DFT results

With DFT-r2SCAN, we obtain for Lu2Si2O7 (space group P21/c) a vib. free energy (50 K) of 83 meV per atom, a vib. free energy (100 K) of 82 meV per atom, a vib. free energy (200 K) of 73 meV per atom, a vib. free energy (298 K) of 59 meV per atom, a vib. free energy (600 K) of -20 meV per atom and a vib. free energy (1000 K) of -176 meV per atom.

Calculations on Li2Co(SO4)2 (space group P21/c) with r2SCAN+U yield a vib. free energy (50 K) of 93 meV per atom, a vib. free energy (100 K) of 92 meV per atom, a vib. free energy (200 K) of 84 meV per atom, a vib. free energy (298 K) of 71 meV per atom, a vib. free energy (600 K) of -2 meV per atom and a vib. free energy (1000 K) of -149 meV per atom.

Calculations on Li4Al3Ge3O12Cl (space group P-43n) with DFT-r2SCAN yield a vib. free energy (50 K) of 79 meV per atom, a vib. free energy (100 K) of 78 meV per atom, a vib. free energy (200 K) of 70 meV per atom, a vib. free energy (298 K) of 56 meV per atom, a vib. free energy (600 K) of -21 meV per atom and a vib. free energy (1000 K) of -176 meV per atom.

With DFT-r2SCAN, we obtain for orthorhombic Nd2TiO5 a vib. free energy (50 K) of 62 meV per atom, a vib. free energy (100 K) of 61 meV per atom, a vib. free energy (200 K) of 51 meV per atom, a vib. free energy (298 K) of 33 meV per atom, a vib. free energy (600 K) of -57 meV per atom and a vib. free energy (1000 K) of -233 meV per atom.

With r2SCAN+rVV10, we obtain for HgZnTe2 (space group Pna21) a vib. free energy (50 K) of 17 meV per atom, a vib. free energy (100 K) of 9 meV per atom, a vib. free energy (200 K) of -23 meV per atom, a vib. free energy (298 K) of -67 meV per atom, a vib. free energy (600 K) of -245 meV per atom and a vib. free energy (1000 K) of -540 meV per atom.

Calculations on Tl4SiS4 (space group Cc) with r2SCAN+rVV10 yield a vib. free energy (50 K) of 26 meV per atom, a vib. free energy (100 K) of 17 meV per atom, a vib. free energy (200 K) of -14 meV per atom, a vib. free energy (298 K) of -55 meV per atom, a vib. free energy (600 K) of -225 meV per atom and a vib. free energy (1000 K) of -509 meV per atom.

With DFT-r2SCAN, we obtain for InF3 (space group R-3c) a vib. free energy (50 K) of 48 meV per atom, a vib. free energy (100 K) of 45 meV per atom, a vib. free energy (200 K) of 31 meV per atom, a vib. free energy (298 K) of 8 meV per atom, a vib. free energy (600 K) of -103 meV per atom and a vib. free energy (1000 K) of -307 meV per atom.

With r2SCAN+rVV10, we obtain for Ba2SrCaSb2O (space group Immm) a vib. free energy (50 K) of 23 meV per atom, a vib. free energy (100 K) of 17 meV per atom, a vib. free energy (200 K) of -9 meV per atom, a vib. free energy (298 K) of -46 meV per atom, a vib. free energy (600 K) of -203 meV per atom and a vib. free energy (1000 K) of -471 meV per atom.

Calculations on BaS2 (space group I4/mcm) with r2SCAN+rVV10 yield a vib. free energy (50 K) of 31 meV per atom, a vib. free energy (100 K) of 26 meV per atom, a vib. free energy (200 K) of 4 meV per atom, a vib. free energy (298 K) of -28 meV per atom, a vib. free energy (600 K) of -170 meV per atom and a vib. free energy (1000 K) of -417 meV per atom.

Calculations on SrZnPF (space group P4/nmm) with DFT-r2SCAN yield a vib. free energy (50 K) of 36 meV per atom, a vib. free energy (100 K) of 32 meV per atom, a vib. free energy (200 K) of 16 meV per atom, a vib. free energy (298 K) of -11 meV per atom, a vib. free energy (600 K) of -135 meV per atom and a vib. free energy (1000 K) of -359 meV per atom.

Calculations on titanite-type CaSi2O5 (space group C2/c) with DFT-r2SCAN yield a vib. free energy (50 K) of 94 meV per atom, a vib. free energy (100 K) of 93 meV per atom, a vib. free energy (200 K) of 89 meV per atom, a vib. free energy (298 K) of 79 meV per atom, a vib. free energy (600 K) of 18 meV per atom and a vib. free energy (1000 K) of -115 meV per atom.

With DFT-r2SCAN, we obtain for CaPt(BO3)2 (space group R-3) a vib. free energy (50 K) of 101 meV per atom, a vib. free energy (100 K) of 100 meV per atom, a vib. free energy (200 K) of 94 meV per atom, a vib. free energy (298 K) of 82 meV per atom, a vib. free energy (600 K) of 16 meV per atom and a vib. free energy (1000 K) of -121 meV per atom.

Calculations on GdCoSi (space group P4/nmm) with DFT-r2SCAN yield a vib. free energy (50 K) of 40 meV per atom, a vib. free energy (100 K) of 37 meV per atom, a vib. free energy (200 K) of 21 meV per atom, a vib. free energy (298 K) of -5 meV per atom, a vib. free energy (600 K) of -124 meV per atom and a vib. free energy (1000 K) of -341 meV per atom.

Calculations on BaCa(HPO4)2 (space group P21/c) with DFT-r2SCAN yield a vib. free energy (50 K) of 114 meV per atom, a vib. free energy (100 K) of 112 meV per atom, a vib. free energy (200 K) of 104 meV per atom, a vib. free energy (298 K) of 89 meV per atom, a vib. free energy (600 K) of 15 meV per atom and a vib. free energy (1000 K) of -131 meV per atom.

Calculations on 4H-BaSrMn2O6 with r2SCAN+U yield a vib. free energy (50 K) of 63 meV per atom, a vib. free energy (100 K) of 62 meV per atom, a vib. free energy (200 K) of 52 meV per atom, a vib. free energy (298 K) of 34 meV per atom, a vib. free energy (600 K) of -55 meV per atom and a vib. free energy (1000 K) of -230 meV per atom.

With DFT-r2SCAN, we obtain for BaAl4O7 (space group Pmn21) a vib. free energy (50 K) of 84 meV per atom, a vib. free energy (100 K) of 82 meV per atom, a vib. free energy (200 K) of 73 meV per atom, a vib. free energy (298 K) of 59 meV per atom, a vib. free energy (600 K) of -19 meV per atom and a vib. free energy (1000 K) of -175 meV per atom.

With r2SCAN+U, we obtain for Ca3Co(SeO3)4 (space group I41/a) a vib. free energy (50 K) of 63 meV per atom, a vib. free energy (100 K) of 60 meV per atom, a vib. free energy (200 K) of 47 meV per atom, a vib. free energy (298 K) of 26 meV per atom, a vib. free energy (600 K) of -74 meV per atom and a vib. free energy (1000 K) of -263 meV per atom.

With DFT-r2SCAN, we obtain for CuZnCr4Se8 (space group F-43m) a vib. free energy (50 K) of 32 meV per atom, a vib. free energy (100 K) of 28 meV per atom, a vib. free energy (200 K) of 10 meV per atom, a vib. free energy (298 K) of -19 meV per atom, a vib. free energy (600 K) of -150 meV per atom and a vib. free energy (1000 K) of -383 meV per atom.

With DFT-r2SCAN, we obtain for La3CuO2S3 (space group Pnma) a vib. free energy (50 K) of 38 meV per atom, a vib. free energy (100 K) of 35 meV per atom, a vib. free energy (200 K) of 19 meV per atom, a vib. free energy (298 K) of -7 meV per atom, a vib. free energy (600 K) of -129 meV per atom and a vib. free energy (1000 K) of -350 meV per atom.

With r2SCAN+rVV10, we obtain for GaGeSb (space group P-3m1) a vib. free energy (50 K) of 28 meV per atom, a vib. free energy (100 K) of 23 meV per atom, a vib. free energy (200 K) of 1 meV per atom, a vib. free energy (298 K) of -32 meV per atom, a vib. free energy (600 K) of -176 meV per atom and a vib. free energy (1000 K) of -426 meV per atom.

Calculations on Zn3MnF8 (space group Cm) with r2SCAN+U yield a vib. free energy (50 K) of 45 meV per atom, a vib. free energy (100 K) of 42 meV per atom, a vib. free energy (200 K) of 28 meV per atom, a vib. free energy (298 K) of 4 meV per atom, a vib. free energy (600 K) of -110 meV per atom and a vib. free energy (1000 K) of -318 meV per atom.

Calculations on Ag2ZnSnS4 (space group I-42m) with DFT-r2SCAN yield a vib. free energy (50 K) of 31 meV per atom, a vib. free energy (100 K) of 26 meV per atom, a vib. free energy (200 K) of 3 meV per atom, a vib. free energy (298 K) of -30 meV per atom, a vib. free energy (600 K) of -174 meV per atom and a vib. free energy (1000 K) of -424 meV per atom.

With r2SCAN+rVV10, we obtain for TlHg5Cl11 (space group C2/m) a vib. free energy (50 K) of 21 meV per atom, a vib. free energy (100 K) of 12 meV per atom, a vib. free energy (200 K) of -20 meV per atom, a vib. free energy (298 K) of -63 meV per atom, a vib. free energy (600 K) of -237 meV per atom and a vib. free energy (1000 K) of -529 meV per atom.

With DFT-r2SCAN, we obtain for LaVO4 (space group P4/nbm) a vib. free energy (50 K) of 68 meV per atom, a vib. free energy (100 K) of 66 meV per atom, a vib. free energy (200 K) of 56 meV per atom, a vib. free energy (298 K) of 39 meV per atom, a vib. free energy (600 K) of -50 meV per atom and a vib. free energy (1000 K) of -223 meV per atom.